Simulation summary

the gas-phase dissociative ionization e⁻ + SiF2(NH2)2 → SiF2(NH2)⁺ + NH2 + 2 e⁻ / r²SCAN-D4//ωB97X-D3(BJ) (remark: not checked against measurements) / thermochemical threshold energy at 0 K 12.40 eV
bare Re(0001), etch step ClF3(g) → ClF (on 3 Re) + F (on 1 Re) + F (on 3 Re) (ClF3 breaking its Cl-F bond), 1.05 nm² cell / RPBE//r²SCAN+rVV10 (remark: not checked against measurements) / reaction energy (from the separated reactants to the product) -5.72 eV
4H-SiC (P63mc), As on Si's site next to interstitial H, 4H polytype, charge 0, on the Si site with 4 C at 1.88 to 1.89 Å, atom: C with 3 Si at 1.88 to 1.91 Å and 1 As at 1.93 Å, 1.9 Å from the defect / DFT (r2SCAN) / Bader charge of C (ground state) -2.24 e / change in the Bader charge of C (from the perfect crystal) 0.49 e
GeAsSe (#52), Cl in an interstitial position / G0W0@r²SCAN + r²SCAN+rVV10 relaxation energies (remark: a lower state may be missing; not converged with the cell's size; not checked against measurements) / transition level above valence band (+1/-1) 1.43 eV
[WO$_2$(C$_2$HO$_4$)(C$_2$H$_2$O$_4$)(OH)(H$_2$O)] species in an aqueous medium, distorted octahedral, singlet, ligand bound by 2 carboxyl O, protonated at carboxyl O ×3; ligand, in any protonation state: oxalate / ωB97M-V/SMD//B3LYP-D4 with no outer waters / HOMO energy -10.821 eV / LUMO energy (may be a diffuse state) -0.292 eV / continuum solvation energy -143.7 kJ/mol / dipole moment 13.54 D
gas-phase dissociative ionization e⁻ + BCl2(SMe) → BCl(SMe)⁺ + Cl + 2 e⁻ / ωB97M-V//ωB97X-D3(BJ) (remark: not checked against measurements) / thermochemical threshold energy at 0 K 11.89 eV
CH$_3$CHCHC(ads) → CH$_2$CHCHC(ads) + H(ads) on TiN(100) with mixed N/Ti termination / rev-vdW-DF2 (remark: this method missed its lab check) / activation barrier from the adsorbed reactant 1.14 eV
4-atom Ta cluster on bare θ-TaN(0001), ending in Ta, unreacted with the surface / DFT-PBEsol (remark: the same calculation in r2SCAN+rVV10 missed its lab check) / energy of the heaped or upright form less the flat-lying form 1.58 eV
intermediate of the gas-phase reaction HCl + Si(NH2)4 → NH3 + SiCl(NH2)3, singlet, whose only reacting bonds are the old Si-N and the new H-N; second reactant: a molecular model of an amino group; surface modeled: silicon nitride / ωB97X-D3(BJ) / H-Cl distance (bond that the reaction breaks) 1.80 Å / H-Cl Mayer bond order (bond that the reaction breaks) 0.40 / Si-N distance (bond that the reaction breaks) 1.84 Å / Si-N Mayer bond order (bond that the reaction breaks) 0.83 / H-N distance (bond that the reaction forms) 1.11 Å / H-N Mayer bond order (bond that the reaction forms) 0.71
beta-Si3N4 (P63/m), Si on N's site next to interstitial O, charge -3, on the N site with 3 Si at 1.73 to 1.74 Å / DFT (r2SCAN) / Bader charge of Si (one atom 1.4 Å from the defect's centre) -0.05 e / Bader charge of Si (one atom 1.6 Å from the defect's centre, the lower in value of 2 sorts there) 2.13 e / Bader charge of Si (one atom 1.6 Å from the defect's centre, the higher in value of 2 sorts there) 2.59 e / Bader charge of Si (one atom 2.0 Å from the defect's centre) 1.80 e / Bader charge of N (one atom 2.8 Å from the defect's centre) -2.31 e / Bader charge of N (mean over 3 atoms 2.9 Å from the defect's centre) -2.29 e
amorphous InGaZnO4, O atom (bonded to 2 In and 1 Ga; 3.85 Å from the defect) at interstitial H (charge -1; as a hydroxyl; nearest metals Ga at 2.5 Å, Ga at 2.7 Å, In at 2.8 Å, Ga at 3.2 Å and Zn at 3.2 Å) / DFT (r2SCAN) (remark: such values missed their lab check; a learned potential made the glass; it may ionize in a larger cell; metals trap two of the electrons, and in HSE06 such forms are almost never as stable as charge +1; includes a lasting rearrangement of the glass) / quadrupole coupling C_Q of ¹⁷O 4.32 MHz / field-gradient asymmetry η 0.49
fluorite CeO$_2$, H at the O position, Δμ$_i$ = 0 for all elements, relative to the elemental phases / rev-vdW-DF2 with HSE06 band edges (remark: not checked against measurements) / formation energy with Fermi level in mid gap 1.90 eV / most stable charge with Fermi level in mid gap 3 e